Task: estimate the HSE06 result for a H interstitial defect (H_i) in cubic ordered Ge0.125Si0.875 in P-43m (remark: further charges may be stable).
Answer: charge-state transition level (+/-) referenced to the VBM 0.68 eV and charge-state transition level (+/-) under the CBM 0.29 eV

Task: estimate the HSE06 result for a native O interstitial (O_i) in corundum (alumina).
Answer: charge-state transition level (+/0) referenced to the VBM 1.07 eV, charge-state transition level (+/0) under the CBM 7.03 eV, charge-state transition level (0/2-) referenced to the VBM 4.26 eV and charge-state transition level (0/2-) under the CBM 3.84 eV

Task: estimate the HSE06 result for a Mg-site vacancy (V_Mg) in orthorhombic magnesium orthosilicate in Cmc21 (at (0, 0.36, 0.17), Wyckoff 4a) (remark: further charges may be stable).
Answer: charge-state transition level (2+/-) referenced to the VBM 0.98 eV, charge-state transition level (2+/-) under the CBM 5.76 eV, charge-state transition level (-/2-) referenced to the VBM 1.13 eV and charge-state transition level (-/2-) under the CBM 5.62 eV

Q: What does r2SCAN with HSE06 band edges give for Al on Be's site in Cd3BeS4 in P-43m?
A: The charge-state transition level (+/0) referenced to the VBM is 2.72 eV and the charge-state transition level (+/0) under the CBM is 0.04 eV.